formula, space group, case, functional, remark, result
triclinic Ag2W2O7 (silver ditungstate), "P-1, no. 2", "neutral oxygen monovacancy, Wyckoff 2i, x = 0.34, y = 0.23, z = 0.51, oxygen-rich growth", r²SCAN, -, unrelaxed formation energy 5.35 eV; change of net moment 0.0 μB
CuAu-ordered GaAlN2, "P-4m2, no. 115", "neutral gallium monovacancy, Ga-rich", r²SCAN, -, unrelaxed formation energy 7.95 eV; change of net moment 3 μB
tetragonal LaRu2Si2, "I4/mmm, no. 139", "neutral lanthanum monovacancy, La-rich", r²SCAN, -, unrelaxed formation energy 5.06 eV; change of net moment 0.0 μB
monoclinic Ni2Cu8Au, "C2/m, no. 12", "neutral gold monovacancy, Au-rich", r²SCAN, -, unrelaxed formation energy 1.49 eV; change of net moment 0.0 μB
GdRe4Si2, Pnnm, "neutral Si vacancy, Si-rich", r²SCAN, -, unrelaxed formation energy 4.30 eV; change of net moment 0.1 μB
monoclinic Ba7In2Se6F8, "C2/m, no. 12", "neutral indium monovacancy, In-rich", r²SCAN, -, unrelaxed formation energy 4.94 eV; change of net moment 1 μB
cubic ZrNi4In, "F-43m, no. 216", "neutral indium monovacancy, In-rich", r²SCAN, -, unrelaxed formation energy 2.27 eV
NiPd4, I4/mmm, "neutral Ni vacancy, Ni-rich", r²SCAN, -, unrelaxed formation energy 1.17 eV; change of net moment -0.7 μB
orthorhombic Sc5Rh2In4, "Pbam, no. 55", "neutral rhodium monovacancy, Rh-rich", r²SCAN, -, unrelaxed formation energy 2.16 eV; change of net moment 0.0 μB
tetragonal CaCo2Ge2, "I4/mmm, no. 139", "neutral cobalt monovacancy, Co-rich", r²SCAN, -, unrelaxed formation energy 1.15 eV; change of net moment 0.2 μB
tetragonal Ca2SnGe2, "P4/mbm, no. 127", "neutral germanium monovacancy, Ge-rich", r²SCAN, -, unrelaxed formation energy 0.82 eV
rhombohedral Zr6ON, "R32, no. 155", "neutral nitrogen monovacancy, N-rich", r²SCAN, -, unrelaxed formation energy 4.28 eV; change of net moment 0.0 μB
Fe5Al6, Immm, "neutral Fe vacancy, site 4i at 0 0 0.31, Fe-rich", r²SCAN, -, unrelaxed formation energy 0.62 eV; change of net moment 2 μB
CuPtF6, P-1, "neutral Cu vacancy, site 1a at 0 0 0, Cu-rich", r²SCAN, -, unrelaxed formation energy 5.19 eV; change of net moment 1 μB
cubic Sr3Rh4Sn13, "Pm-3n, no. 223", "neutral tin monovacancy, Wyckoff 2a, (x, y, z) = (0, 0, 0), Sn-rich chemical potentials", r²SCAN, -, unrelaxed formation energy 0.05 eV; change of net moment 0.0 μB
tetragonal LaCu4GeP2, "P4/nmm, no. 129", "neutral copper monovacancy, Cu-rich", r²SCAN, -, unrelaxed formation energy 0.29 eV; change of net moment 0.0 μB
NiBi3, Pnma, "neutral Ni vacancy, Ni-rich", r²SCAN+rVV10, -, unrelaxed formation energy 0.50 eV; change of net moment 0.0 μB
cubic PdCr2Te4, "Fd-3m, no. 227", "neutral chromium monovacancy, Cr-rich", r²SCAN+rVV10, -, unrelaxed formation energy 2.35 eV; change of net moment -3.3 μB
orthorhombic Ca3Si2O7 (tricalcium disilicate), "Ima2, no. 46", "neutral oxygen monovacancy, 8c site (0.04, 0.68, 0.67), under O-rich conditions", r²SCAN, -, unrelaxed formation energy 6.16 eV; change of net moment 0.0 μB
orthorhombic SnO (tin monoxide), "Cmce, no. 64", "neutral oxygen monovacancy, O-rich", r²SCAN+rVV10, "Another defect let the crystal relax to a form that is 35 meV per atom lower, so the crystal is unstable at 0 K, and these numbers are for the undistorted form", unrelaxed formation energy 4.11 eV; change of net moment 0.0 μB
orthorhombic CsEuSiS4, "P212121, no. 19", "neutral sulfur monovacancy, Wyckoff 4a, (x, y, z) = (0.07, 0.75, 0.86), S-rich chemical potentials", r²SCAN+rVV10, -, unrelaxed formation energy 2.03 eV; change of net moment 2 μB
rhombohedral Ta6C3N, "R3, no. 146", "neutral carbon monovacancy, Wyckoff 3a, (x, y, z) = (0, 0, 0.91), C-rich chemical potentials", r²SCAN, -, unrelaxed formation energy 1.35 eV; change of net moment 0.0 μB
cubic W7Mo, "Im-3m, no. 229", "neutral tungsten monovacancy, 8c site (0.25, 0.25, 0.25), under W-rich conditions", r²SCAN, -, unrelaxed formation energy 3.60 eV; change of net moment 0.0 μB
orthorhombic CsAgNpS3, "Cmcm, no. 63", "neutral silver monovacancy, Ag-rich", r²SCAN+rVV10, -, unrelaxed formation energy 1.49 eV; change of net moment -1 μB